Computed values

Compound, Space group, System, Functional, Remark, Result
Lu2NiPd, "Pmma, orthorhombic", -, DFT (PBEsol), -, net magnetization 0.00 Bohr magnetons per atom
ScMgAu2, "Fm-3m, cubic", "wavelength: 633, thickness: 10", "PBEsol, for the best-conducting or the mean polarisation", above a zero of ε1 at 3.72 eV that is too damped to count, lowest plasmon energy (best-conducting or mean polarization) 10.56 eV
TiAl3C, P4/mmm, -, DFT (r2SCAN), -, ρ_calc 3.33 g/cm³; energy relative to competing phases 217 meV per atom; energy of cohesion 4.83 eV atom⁻¹; DOS at the Fermi level 0.36 per eV per atom
K2TeS2, Cmc21, -, r2SCAN+rVV10, -, ρ_calc 3.13 g/cm³; energy relative to competing phases -27 meV per atom; energy of cohesion 3.08 eV atom⁻¹